Compound & Symmetry & Case & Theory & Remark & Result \\
\hline
Ti8C5(01-12) slab & R-3m, rhombohedral & - & DFT-r2SCAN & on the Ti2C side of (01−12), next to Ti & NH3 dissociation barrier relative to the adsorbed molecule at the r2SCAN level 0.50 eV; DFT-r2SCAN energy of side-by-side NH3 dissociation products -2.85 eV; transition-state energy ETS for dissociative adsorption of NH3 (r²SCAN) -0.457 eV \\
Sc5SbTe4(01-12) slab & R-3m, rhombohedral & - & DFT-r2SCAN & on (01−12), next to Sc & NH3 dissociation barrier relative to the adsorbed molecule at the r2SCAN level 1.08 eV; transition-state energy ETS for dissociative adsorption of NH3 (r²SCAN) -0.104 eV; DFT-r2SCAN energy of side-by-side NH3 dissociation products -1.43 eV \\
LaMgNi2Sn2 & P-3m1 & (01-12) surface & DFT-r2SCAN & on (01−12), nearest to La and Ni & NH3 dissociation barrier relative to the adsorbed molecule at the r2SCAN level 0.57 eV; transition-state energy ETS for dissociative adsorption of NH3 (r²SCAN) -0.37 eV \\
Hf2Zr3In3 & Immm & (001) surface & DFT-r2SCAN & on the first side of (001), next to Zr & NH3 dissociation barrier relative to the adsorbed molecule at the r2SCAN level 1.09 eV; DFT-r2SCAN energy of side-by-side NH3 dissociation products -1.49 eV; transition-state energy ETS for dissociative adsorption of NH3 (r²SCAN) -0.083 eV \\